Computed values

Crystal	Space group	Theory	Shear modulus μ [GPa]	Young's modulus E [GPa]
Ni9TaSb2	No. 123	r2SCAN	84	221
TeSe2	No. 166	r2SCAN+D4	14	36